Computed values

Calculations on Rh on Hf's site in monoclinic HfO2 [P21/c] (net spin 1 μB at charge 0 and 0 μB at charge -1) with HISS (remark: the host also self-traps holes; such values missed their lab check) yield an Eem^vert (h⁺ capture, initial q = -1) of 1.28 eV and a vertical photoionisation energy for hole release from charge state 0 of 3.02 eV.